| Formula | Symmetry | Theory | Wave-like tunneling fraction of the lattice thermal conductivity at 300 K from the Boltzmann transport equation with r2SCAN [%] | Mean fractional phonon linewidth at T = 300 K from r²SCAN Boltzmann transport calculations [%] |
|---|---|---|---|---|
| langasite Ba3Fe3TaSi2O14 | - | Boltzmann equation in r2SCAN | 19.65 | 3.02 |
| Mg2Al4Si5O18 | Cccm, No. 66 | Boltzmann equation in r2SCAN | 11.69 | 1.39 |